First-principles data

We ran transition-state theory on r²SCAN+rVV10 on one triplet O2 molecule in a-C:H network whose H atomic fraction is 36% (represented by C96H54) (at the bottleneck of a single glass model, 23-ring of C atoms, centered 1.54 Å from the nearest atom of the undeformed glass, closest gas–glass pair O–H at 2.02 Å) (remark: not checked against measurements; the glass is a bond-switching model; the search can miss sites where the gas takes an electron or reacts; the top is approximate, as no saddle converged; uncertain by an order of magnitude or more; a real film may be far more permeable) and found that its base-10 logarithm of the gas permeability of that cell in mol/(m·s·Pa) at 200 °C in the dilute limit is -29.2 and its base-10 logarithm of the gas permeability of that cell in mol/(m·s·Pa) at 400 °C in the dilute limit is -25.0.
When an O atom (bonded to 2 In and 1 Ga; 2.48 Å from the defect) at interstitial H (charge -1; as H on metal; nearest metals Ga at 1.7 Å, In at 1.7 Å, Ga at 2.6 Å, In at 2.9 Å and In at 3.4 Å) in non-crystalline In-Ga oxide of metal composition In:Ga = 3:1 is calculated with LAK on r²SCAN geometries (remark: such values missed their lab check; a learned potential made the glass; usually not the lowest form at this charge; includes a lasting rearrangement of the glass), the ¹⁷O quadrupolar coupling constant C_Q is 5.50 MHz.
When the gas-phase reaction AlMe2Br → AlMeBr + Me is calculated with a collision-limit estimate on PBE0-D3(BJ) (remark: not checked against measurements), the upper limit of log10 k∞ (k∞ in s⁻¹) at 200 °C is -18.4, the upper limit of log10 k∞ (k∞ in s⁻¹) at 300 °C is -12.1 and the upper limit of log10 k∞ (k∞ in s⁻¹) at 400 °C is -7.6.
When the reaction Hf-O + H2 → Hf-H + H-O of one molecule with one Hf-O bond in HfSiO4 with an amorphous structure (reaction at one typical 2.24 Å bond, where the attacked Hf has 6 O ligands and the departing O binds 1 Si and 2 Hf at 104° and 127° to that bond) is calculated with rev-vdW-DF2 on r²SCAN+rVV10 geometries (remark: not checked against measurements; a learned potential made the glass; the search is unsure in glasses with a metal), the pre-reactive complex energy relative to the separated reactants (free molecule and empty glass) is -0.03 eV.